Simulation summary

crystal  space group  system  functional  remark  result
tetragonal Ti₂FeIr₂CuGa₂  No. 115  -  vdW-DF-cx  -  N(E) within ~0.2 eV of EF 0.499 states/eV per atom; near-EF spin polarization 23.19 %; highest spin magnetic moment among all atomic sites 1.115 μB
tetragonal CuMn₂InS₄  No. 121  at the lattice parameters of CuMn₂InSe₄  MS-PBEl  -  magnetization M 0.00 μ_B/atom
HfTaSnSe6  Cm  -  MS2  -  N(E) within ~0.2 eV of EF 0.239 states/eV per atom
tetragonal VNi₂Ge  No. 139  -  PET-OMat-S (machine-learned potential)  -  bulk modulus B 187 GPa
tetragonal ordered Sn₀.₅Ge₀.₅Se₂  No. 112  -  r2SCAN meta-GGA  -  lowest Γ-point phonon frequency excluding acoustic modes (imaginary reported as negative) 51.11 cm⁻¹
tetragonal V₅MnFe₄  No. 123  -  r2SCAN meta-GGA  doubtful  N(E) within ~0.2 eV of EF 0.673 states/eV per atom; near-EF spin polarization 31.03 %; highest spin magnetic moment among all atomic sites 2.473 μB
Ga4P3Bi  I-42m  -  DFT (PBEsol)  -  ΔEf -0.23 eV/atom
Ga2Sn4BiAs  Aem2  +2.4% biaxial strain in the (001) plane  HSE06 hybrid DFT  -  strain-induced change in total energy 7.586 meV/atom; ⟨σ∥⟩ (tension positive) 1.552 GPa